Calculated properties

α-aluminium oxide, substitutional Ta impurity at the Al site, N↑ − N↓ equivalent to 1 μB at q = +1 and 2 μB at q = 0 | r²SCAN (remark: such energies were too low in their lab check) | vertical emission energy if radiative (electron capture at charge +1): 1.23 eV | vertical photoionization energy (electron release from charge 0): 3.54 eV | vertical emission energy if radiative (hole capture at charge 0): 3.61 eV | vertical photoionization energy (hole release from charge +1): 5.92 eV
monoclinic hafnium dioxide in P21/c, monoclinic, complex formed by a substitutional Nb impurity at the Hf site and a H interstitial defect, N↑ − N↓ equivalent to 0 μB at q = 0 and 1 μB at q = -1 | DD-r²SCAN (remark: such values missed their lab check) | vertical emission energy if radiative (electron capture at charge 0): 0.99 eV | vertical photoionization energy (electron release from charge -1): 2.89 eV